Computed values

HSE06+D3(BJ) predicts that C$_{12}$H$_{24}$MnN$_6$O$_2$S$_4$ (P2$_1$/c) has a magnetization M of 0.1 μB per atom.